Calculated properties

Within DD-r²SCAN + one-dimensional multiphonon theory with HSE06 coupling, v_Ti in anatase titanium dioxide (I41/amd, No. 141) (net spin moment: 1 μB for charge -3, 0 μB for charge -4) (remark: one charge is never the lowest (negative U); the host also self-traps holes; from an extrapolated curve; near or past the s-wave limit, so it only shows fast capture; such values missed their lab check badly, and real capture can be far faster) is found to have a direct multiphonon hole capture cross-section at 300 K, charge state -4 of 2.1e-13 cm².
Within DFT (r2SCAN), the F_i-O_i associate in Ge (germanium) (at the measured lattice, charge +1, Cs symmetry, local vibrational mode: the 2nd highest of 4) is found to have a harmonic frequency of 543 1/cm, a harmonic vibrational frequency (64-site supercell, single k-point) of 546 1/cm and a harmonic frequency ω with the defect oxygen atom labeled as ¹⁸O instead of ¹⁶O of 523 1/cm.
Within DFT (r2SCAN), Rh on Mg's site in rutile MgF2 (P42/mnm) is found to have a nearest-neighbour Rh–F distance, charge state +2 of 1.90 Å, a distance of the Rh atom from the lattice site, charge +2 of 0.02 Å, a nearest-neighbour Rh–F distance, charge state +1 of 1.98 Å, a distance of the Rh atom from the lattice site, charge +1 of 0.01 Å, a nearest-neighbour Rh–F distance, charge state 0 of 2.05 Å and a distance of the Rh atom from the lattice site, charge 0 of 0.01 Å.
Within harmonic transition-state theory on rev-vdW-DF2, the reaction CH4* → CH3* + H* on Si-terminated tetragonal MoSi2(112) precovered with 6.5 CH3 per nm² (supercell area of 1.24 nm²) (remark: this method missed its lab check on clean surfaces' barriers; the layer has a lower arrangement that the search missed; the surface itself rearranges; may include a further rebuilding of the surface) is found to have a log10 of the reactive sticking probability at 300 °C, assuming no blocking by the layer of -18.7.
Within r²SCAN+rVV10, an individual B atom on the (110) surface of Al (remark: this method missed its lab check on barriers) is found to have a lowest hopping diffusion barrier of 0.713 eV and an adatom migration barrier for hopping in the second most favourable direction of 1.095 eV.
CHF3/θ-TaN(0001) with a full monolayer of NH on the next-layer N positions (1.12 intact molecules per nm²) was studied in rev-vdW-DF2 (remark: not checked against measurements; an idealized termination), where its binding energy to the surface (negative if bound) equals -0.22 eV.
Within r²SCAN+rVV10, the etch step (*N)2(*NH)TiF + HF(g) + H2O(g) → (*N)2TiF2···*NH2 + H2O(g) (HF adding across the Ti-N back bond (to *NH), with H2O as the proton's relay; Ti in place of the reacting Si atom) on β-Si3N4(0001) with 6.0 NH2 and 6.0 NH per nm² (1.50 nm² cell) is found to have a ΔZPE‡ (relative to the adsorbed state) of -0.07 eV and a ΔE_ZPE (coadsorption of both molecules, before reaction) of 0.16 eV.
Within harmonic transition-state theory on optB88-vdW//rev-vdW-DF2, SiH3N(CH3)2* dissociation to SiH2N(CH3)2* + H* on the (111) face of Si-terminated CoSi2 carrying 3.4 acetylacetonate per nm² (1.49 nm² cell, acac: acetylacetonate) (remark: the same calculation in rev-vdW-DF2 missed its lab check on clean surfaces' barriers; the layer has a lower arrangement that the search missed; the surface itself rearranges; counts from the reactant's rearranged layer; the top may be too high, as its layer is in a higher form than the reactant's; may be too fast, as any rise to the separated fragments isn't counted) is found to have a log10 of the reactive sticking probability at 300 °C, assuming no blocking by the layer of -12.7.
Within RPBE, hydrogen grain boundary diffusion in fcc rhodium at the Σ9 (114)[1-10] symmetric tilt GB (remark: the same calculation in r2SCAN missed its lab check) is found to have an activation energy for diffusion along [1-10] (including any defect formation energy) of 0.15 eV, an activation energy for diffusion along [22-1] (including any defect formation energy) of 0.57 eV, an activation energy in the easiest direction minus the bulk value of -0.22 eV and an activation energy in the easiest direction minus the bulk value, plus the segregation energy of -0.40 eV.
Within r²SCAN+rVV10, SiMe3Cl adsorbed on chlorinated α-Al2O3(0001), with 5.1 terminal Cl and 5.1 bridging OH per nm² (0.73 intact molecules per nm²) is found to have a smallest H-acceptor separation among surface-donated O-H···Cl hydrogen bonds of 2.09 Å and a largest change in d(Si–Cl) from the free to the adsorbed molecule of 0.057 Å.
a near-interface Ge dangling bond with three O back-bonds at GeO2/Ge(001) (3.7 Å into the amorphous GeO2 from interface 2, total charge 0, reaction: Ge-H + HCl → Ge-Cl + H2) was studied in RPBE + transition-state theory with a kT/h prefactor (remark: one path at one site in one model; an end point may not be fully relaxed; not checked against measurements), where its log10 of the reverse-reaction rate per second with zero-point vibrational energy correction, 125 °C equals -7.7 and its log10 of the reverse-reaction rate per second with zero-point vibrational energy correction, 400 °C equals 1.0.
Within r²SCAN-D4/SMD//B3LYP-D4, the aqueous oxidation of the In-P bond of In(OH)2(H2O)-PH2 (a cluster model of InP) by H2O2 (no further explicit waters, etchant at 1 mol/L, multistep oxidation) (remark: this method missed its lab check; B3LYP-D4 and ωB97M-V disagree, so the saddle may be misplaced; the metal has fewer neighbors than in many solids, so may react far more easily than its film; the metal may hold too few waters; ωB97M-V's barriers on metals are below measured ones) is found to have an activation free energy at 25 °C (largest rise from the reactants or any earlier minimum) of 92.1 kJ/mol and a log10 of the reaction rate per bond in 1/s from the Eyring equation at 25 °C with 1 M etchant of -3.3.
the reaction Ru(dmpd)2* → Ru(CH3C(CH)CHC(CH2)CH3)(dmpd)* + H* on Ru(10-15) precovered with 1.2 dmpd per nm² (1.69 nm² cell, dmpd: 2,4-dimethylpentadienyl) was studied in rev-vdW-DF2, where its d_TS(C-H), breaking bond equals 1.48 Å, its imaginary frequency of the transition state (magnitude, rigid slab) equals 547 1/cm, its net atomic Bader charges summed over the adsorbate in the transition state equals -1.04 e and its ZPE difference between transition state and initial state equals -0.08 eV.
Within PW6B95-D3(BJ)//ωB97X-D3(BJ), the pre-reaction adduct of MoOCl4 and CH3C(O)OH on the gas-phase protolysis path yielding MoO(CH3C(O)O)Cl3 + HCl (S = 0) (remark: not checked against measurements) is found to have a relative enthalpy at 298 K (vs. separated reactants) of -67.2 kJ/mol.
Within rev-vdW-DF2, the surface step SiHCl3* → SiHCl2* + Cl* on the Ni termination of δ-Ni2Si(100) (cell axes b < a < c) covered beforehand with 5.7 CO per nm² (supercell area of 1.05 nm²) (remark: this method missed its lab check on clean surfaces' barriers; the layer rearranges into a higher form than its reference, and a lower one may exist; it may split as it lands; the saddle has no imaginary mode on a rigid slab; the barrier may be too low, as DFT didn't follow the whole path) is found to have an activation energy (E_a) relative to the adsorbed reactant state of 0.47 eV.
Within TASK on r²SCAN geometries, InGaZnO4 (R3m) with La on 6.25% of the Zn sites (7.7×10²⁰ cm⁻³) (crystal with Ga and Zn in separate layers, periodic array of neutral dopants, at the undoped r2SCAN lattice, no spin-orbit coupling) (remark: the same calculation in HSE06 missed its lab check) is found to have a calculated doping-induced band gap change between the host-like band edges of 0.077 eV.
The Sn_Hf-Y_Hf associate in m-hafnium oxide (charge +1, spin 1, about C1 symmetry, nucleus: O with 3 Hf at 2.03 to 2.16 Å, 2.76 Å from the atom with the most spin) was studied in hybrid DFT (HSE06), where its spin-up minus spin-down p occupation in the atom's PAW sphere equals 0.050 electrons.
Within hybrid DFT (HSE06), Pd_Si in 4H-silicon carbide (P63mc, No. 186) (4H, hexagonal Si site, charge state +2) (remark: from a small supercell, whose images affect the defect strongly) is found to have a Pd-C bond length (3 nearest C atoms) of 2.00 Å, a force constant k of the Pd–C stretch (3 nearest C atoms) of 7.7 eV/Å², a Pd–C distance (4th nearest C atom) of 2.02 Å and a bond-stretching force constant k between Pd and its 4th closest C atom of 7.3 eV/Å².
Within DFT (r2SCAN), interstitial Cl in a TiN(001)/a-HfO2/TiN(001) stack (interface 1, 2.3 Å from the electrode's surface plane, 8.6×10¹³ /cm²) (remark: one site in one model; the defect moves or rebonds away from this site) is found to have a change in the electrode's Bader electron count caused by the defect of -0.42, a shortest bond length of the Cl atom, to Ti of 2.440 Å and a Q_Bader(Cl) of -0.70 e.
the reaction Ni(iPr-amd)2* → Ni(CH3CH(CH2)NC(CH3)NCH(CH3)CH3)(iPr-amd)* + H* on Al/Ni-terminated NiAl(110) precovered with 2.4 CH3 per nm² (1.64 nm² cell, iPr-amd: N,N'-diisopropylacetamidinate) was studied in r²SCAN+rVV10//rev-vdW-DF2 (remark: the same calculation in rev-vdW-DF2 missed its lab check on clean surfaces' barriers; any barrier to entering the layer is left out; DFT didn't follow the whole path), where its E_TS − E(gas-phase reactant) equals -1.48 eV.
An O atom (bonded to 1 Ga and 2 Zn; to 1 In, 1 Ga and 2 Zn without the defect; 3.56 Å from the defect) at an O vacancy holding one H (charge -1; as H on metal; the missing O was bonded to 2 In and 1 Zn; nearest metals In at 1.8 Å, In at 1.9 Å, Zn at 2.2 Å, Ga at 2.8 Å and Ga at 3.0 Å) in InGaZnO4 in the amorphous state was studied in DFT (r2SCAN) (remark: not checked against measurements; a learned potential made the glass; the structure isn't a minimum in HSE06; it may ionize in a larger cell; metals trap two of the electrons, and in HSE06 such forms are almost never as stable as charge +1; without the cell's charged background, about 0.2 eV higher per unit of positive charge; with the core hole its sign may differ), where its O 1s binding energy shift in the initial-state approximation, relative to the O mean in the pristine film equals -0.60 eV and its initial-state chemical shift of the O 1s XPS binding energy from the same atom's defect-free value equals -0.10 eV.
Within DFT (r2SCAN), a free-standing 1.08 nm thick (0001) film of Os (P63/mmc) (5 atomic layers, with 7.7 H atoms/nm² adsorbed in an ordered layer on the top face) (remark: this method missed its lab check on elements' work functions) is found to have an average work function of the top and bottom surfaces of 5.20 eV.
Ni_Ti in antiferrodistortive strontium titanate (charge -2, spin 1, about C4h symmetry, nucleus: O with 1 Ti at 1.82 Å, 1 Ni at 2.04 Å and 4 Sr at 2.70 to 2.76 Å, 2.04 Å from the atom with the most spin, mean of 6 alike) was studied in hybrid DFT (HSE06) (remark: some of the distortion may be the host's own), where its ¹⁷O principal hyperfine coupling constant (smallest in magnitude) equals -21.0 MHz, its ¹⁷O principal hyperfine coupling constant (middle by magnitude) equals -21.0 MHz, its ¹⁷O principal hyperfine coupling constant (largest in magnitude) equals -32.0 MHz and its core-polarisation term of the isotropic ¹⁷O HFCC equals 2.25 MHz.
Within harmonic transition-state theory on r²SCAN+rVV10//rev-vdW-DF2, Al(CH3)2ClI* → Al(CH3)2I* + Cl*, Al/Cu-terminated θ-CuAl2(101) (remark: the same calculation in rev-vdW-DF2 missed its lab check on barriers; an adsorbate has partly split) is found to have a log10 of the reverse rate coefficient in s⁻¹ per surface site at 300 °C, for unit coverages of the reacting species of 7.2.